Crystal	Symmetry	expt.	Theory	Remark	Energy of formation [eV/atom]
Ag3In3Sn2	Pm	-	MACE-MPA-0 (machine-learned potential)	-	0.01
AuTlCl4	C2/m	-	RPBE	doubtful: it includes the strain energy of another functional's geometry	-0.36
ZrSi$_{7}$C$_{8}$	#156	-	DFT (LDA)	-	-0.16
Bh CoPt	-	CoPt (P4/mmm): formation enthalpy -26.8 kJ/mol (ordered)	DFT (r2SCAN)	doubtful: it includes the strain energy of another functional's geometry	-0.06